[DFT-PBEsol] SiGe in P63mc (remark: doubtful): mean electronic dielectric constant ε∞ = 14.89, directionally averaged long-wavelength refractive index = 3.859
[HSE06+BSE] KNa2PO3S in Cm: electron–hole binding energy of the lowest direct excitonic state = 1.091 eV, first bright exciton energy EX = 4.651 eV, index of refraction at 589 nm (excitons included) = 1.807
[DFT-PBEsol] Ca3In2Ge in Cmmm, No. 65 (remark: without LO-TO splitting): highest optical phonon frequency at Γ = 200 cm-1
[DFT-r2SCAN] HgCd3S3Se in R3m, No. 160 (remark: without LO-TO splitting): highest optical phonon frequency at Γ = 291 cm-1
[PET-OMAD-S (machine-learned potential)] AuSbAs in P3m1: lowest zone-centre optic mode frequency (negative when imaginary) = 64.61 cm-1
[Stillinger-Weber (force field)] Zn4Se3Te in Pmm2, No. 25: cell volume per atom = 24.3 Å³ per atom
[HISS+SOC] L10 AuCu: density of electronic states g(E) within roughly 0.2 eV on either side of the Fermi level = 0.178 states/eV per atom, average Fermi velocity = 13.85 10⁵ m/s
[DFT-HSE06] Ca4PbTe5 in I4/mmm (remark: without LO-TO splitting): highest optical phonon frequency at Γ = 186 cm-1
[r2SCAN+D3(BJ)-ATM] greenockite (CdS), uniaxial strain ∥ [0001]: -1%: εs = 8.7; vs measured: unstrained CdS (P63mc): static permittivity 8.9 (300 K)
[optB86b-vdW] Pd2In3 in P-3m1, No. 164: cell volume per atom = 20.1 Å³ per atom
[r2SCAN+rVV10] Cs3KPb4O6 in R3: cell volume per atom = 25.0 Å³ per atom
[DFT-HSE06] Hf4PtCu in P4/mmm, No. 123: density of electronic states g(E) within roughly 0.2 eV on either side of the Fermi level = 0.490 states/eV per atom, Voigt–Reuss–Hill shear modulus = 58.29 GPa, isotropic Young's modulus in the Voigt–Reuss–Hill (VRH) scheme = 152.8 GPa, C11 = 228.4 GPa, C12 = 83.22 GPa, C13 = 105.3 GPa